Simulation summary

optB86b-vdW on r2SCAN geometries gives vacancy-mediated Sn diffusion in cubic intermetallic OsAl [Pm-3m, No. 221] (substituting for Os, as a complex with a vacant Os site) (remark: the same calculation in r2SCAN missed its lab check; an upper bound) a diffusion activation energy at constant vacancy concentration of 2.76 eV.

RPBE on r2SCAN geometries predicts that vacancy-mediated Ta diffusion in hexagonal titanium diboride (TiB2) [P6/mmm, No. 191] (substituting for Ti, as a complex with a vacant Ti site) (remark: the same calculation in r2SCAN missed its lab check; may not be converged with the cell's size) has a diffusion activation energy at constant vacancy concentration of 7.07 eV.

PBEsol on r2SCAN geometries gives Be migration by the vacancy mechanism in IrSi [Pnma] (on Si's site, paired with a vacancy of Si, axes b < a < c) (remark: the same calculation in r2SCAN missed its lab check) a diffusion activation energy at constant vacancy concentration of 0.79 eV.

RPBE on r2SCAN geometries gives Si migration by the vacancy mechanism in Ru2Al3 [I4/mmm] (on Al's site, paired with a vacancy of Al) (remark: the same calculation in r2SCAN missed its lab check) a diffusion activation energy at constant vacancy concentration of 1.05 eV.